Calculated properties

1. Sr2Rh4BiSb3 (C222), Sn substituting for Sb (5-fold site), 1 in 9: SG4 DOS within ~0.4 eV of E$_{F}$ 0.659 states/eV per atom
2. Sr2Au6AgZn (C2/m): PBEsol DOS within ~0.4 eV of E$_{F}$ 0.360 states/eV per atom
3. Ba3CaRh2O9 (P-3m1), Ni substituting for Rh, 1 in 4: PBEsol (remark: doubtful) DOS within ~0.4 eV of E$_{F}$ 0.456 states/eV per atom, total magnetic moment per cell 6.849 Bohr magnetons, largest single-site spin moment (m$_{max}$) 1.091 Bohr magnetons
4. Al2AsSb (Cm), Bi substituting for Sb (site 1 of 3), 1 in 8: TM DOS within ~0.4 eV of E$_{F}$ 0.322 states/eV per atom
5. Co$_{3}$RuCu$_{2}$Al$_{6}$ (I4mm, #107): r²SCAN (remark: doubtful: the average over energy may be far from the value at the Fermi level itself, and can even change the other way) DOS within ~0.4 eV of E$_{F}$ 0.344 states/eV per atom
6. SrPt3Si2 (P63/mmc), Ir substituting for Pt (7-fold site), 1 in 18: HSE06 (remark: doubtful) DOS within ~0.4 eV of E$_{F}$ 0.361 states/eV per atom
7. Y3Ru3Zn8 (C2/m), Mn substituting for Ru (8-fold site), 1 in 6: HSE06 DOS within ~0.4 eV of E$_{F}$ 0.467 states/eV per atom, spin polarization ratio near the Fermi energy 2.57 %, total magnetic moment per cell 1.214 Bohr magnetons, largest single-site spin moment (m$_{max}$) 4.101 Bohr magnetons
8. Ti3Ru2Sn3 (P-62m), neutral Sn-on-Ru antisite, 24-atom cell: r2SCAN+SOC DOS within ~0.4 eV of E$_{F}$ 0.600 states/eV per atom
9. Y$_{7}$LuAsP$_{3}$Te$_{4}$ (Cm, #8), close pair: r2SCAN+SOC DOS within ~0.4 eV of E$_{F}$ 0.345 states/eV per atom
10. CaPd$_{2}$Sn (P6$_{3}$/mmc, #194), neutral V$_{\mathrm{Pd}}$, 32-atom cell: SOGGA DOS within ~0.4 eV of E$_{F}$ 0.513 states/eV per atom
11. NiB (Cmcm): r2SCAN+rVV10 DOS within ~0.4 eV of E$_{F}$ 0.285 states/eV per atom
12. PdP$_{3}$ (Im$\bar{3}$, #204), As$_{\mathrm{P}}$, 1 in 24: PBEsol DOS within ~0.4 eV of E$_{F}$ 0.383 states/eV per atom
13. Ta$_{4}$Pt (I4/m, #87), Pd$_{\mathrm{Pt}}$, 1 in 5: PBEsol DOS within ~0.4 eV of E$_{F}$ 0.767 states/eV per atom
14. Ti5NbCN5 (P3m1): r2SCAN+SOC DOS within ~0.4 eV of E$_{F}$ 0.370 states/eV per atom
15. PtPd$_{3}$ (I4/mmm, #139), neutral V$_{\mathrm{Pd}}$ (site 1 of 2), 32-atom cell: r²SCAN DOS within ~0.4 eV of E$_{F}$ 1.597 states/eV per atom
16. Ta9As2Te16 (P1), far pair: optB88-vdW DOS within ~0.4 eV of E$_{F}$ 0.439 states/eV per atom